Compound & Space group & Functional & ΔE$_{hull}$ [meV/atom] & E$_{coh}$ [eV/atom] & Theoretical density [g/cm³] & SOC-corrected formation energy [eV/atom] \\
\hline
ordered Sn$_{0.5}$Ge$_{0.5}$S & P2$_1$/m & r2SCAN+rVV10 & 30 & 3.80 & 4.63 & -0.378 \\